DFT results

Calculations on V3Al (Cmmm) with hybrid DFT (HSE06) yield a density of electronic states g(E) within roughly 0.2 eV on either side of the Fermi level of 0.827 states/eV per atom and a ⟨v_F⟩ of 3.543 10⁵ m/s. With DFT (r2SCAN), we obtain for FeB-type TiSi (Pnma, #62) (+1.6% biaxial strain in the (100) plane) a density of electronic states g(E) within roughly 0.2 eV on either side of the Fermi level of 0.286 states/eV per atom, an elastic strain energy of 7.069 meV per atom and an avg. in-plane stress (+ = tension) of 4.665 GPa. With BEEF-vdW, we obtain for RuAu3 (Cmmm) a density of electronic states g(E) within roughly 0.2 eV on either side of the Fermi level of 0.754 states/eV per atom and a ⟨v_F⟩ of 3.717 10⁵ m/s. Calculations on HfSi (Fm-3m, #225) with MS2 yield a density of electronic states g(E) within roughly 0.2 eV on either side of the Fermi level of 0.266 states/eV per atom and a ⟨v_F⟩ of 4.621 10⁵ m/s. With rSCAN, we obtain for Sc3RuGaAl2Ge2 (Amm2) a density of electronic states g(E) within roughly 0.2 eV on either side of the Fermi level of 0.232 states/eV per atom. With HISS, we obtain for Al3Cu (C2/c, #15) a density of electronic states g(E) within roughly 0.2 eV on either side of the Fermi level of 0.285 states/eV per atom. Calculations on Nb2C (P-3m1, #164) (-1.2% uniaxial strain along [0001]) with rSCAN yield a density of electronic states g(E) within roughly 0.2 eV on either side of the Fermi level of 0.370 states/eV per atom, a ⟨v_F⟩ of 3.312 10⁵ m/s, an elastic strain energy of 2.561 meV per atom and an applied uniaxial stress (σ > 0 for tension) of -4.817 GPa. With AM05, we obtain for ScTeSe (Cm, #8) a density of electronic states g(E) within roughly 0.2 eV on either side of the Fermi level of 0.352 states/eV per atom. Calculations on AgBaSi3 (I4mm, #107) with mBEEF yield a density of electronic states g(E) within roughly 0.2 eV on either side of the Fermi level of 0.209 states/eV per atom. Calculations on Y3ScC2Se2 (P3m1) with DFT (PBEsol) yield a density of electronic states g(E) within roughly 0.2 eV on either side of the Fermi level of 0.079 states/eV per atom, a Voigt–Reuss–Hill shear modulus of 72.82 GPa, a polycrystalline Young's modulus (Hill) of 178.6 GPa, a C11 of 196.1 GPa, a C12 of 64.72 GPa and a C13 of 59.22 GPa. Calculations on NiHfGe (P6_3mc, #186) with DFT (PBEsol) yield a density of electronic states g(E) within roughly 0.2 eV on either side of the Fermi level of 0.248 states/eV per atom, a Voigt–Reuss–Hill shear modulus of 93.20 GPa, a polycrystalline Young's modulus (Hill) of 234.5 GPa, a C11 of 293.1 GPa, a C12 of 124.8 GPa and a C13 of 96.01 GPa. Calculations on Ti2ZrTaN4 (Pmm2, #25) with DFT (r2SCAN) yield a density of electronic states g(E) within roughly 0.2 eV on either side of the Fermi level of 0.425 states/eV per atom. Calculations on CuRu2Mo (P4/mmm, #123) with WC yield a density of electronic states g(E) within roughly 0.2 eV on either side of the Fermi level of 0.704 states/eV per atom and a ⟨v_F⟩ of 3.299 10⁵ m/s. Calculations on GaZnZr2 (P4/mmm, #123) (on the lattice of Zr2ZnAl) with optB88-vdW yield a density of electronic states g(E) within roughly 0.2 eV on either side of the Fermi level of 0.762 states/eV per atom and a ⟨v_F⟩ of 3.548 10⁵ m/s. Calculations on MoTa2N3 (R32, #155) with r²SCAN-L yield a density of electronic states g(E) within roughly 0.2 eV on either side of the Fermi level of 0.408 states/eV per atom. With DFT-LDA, we obtain for Au4Pt2Ba (I4/mmm, #139) a density of electronic states g(E) within roughly 0.2 eV on either side of the Fermi level of 0.444 states/eV per atom.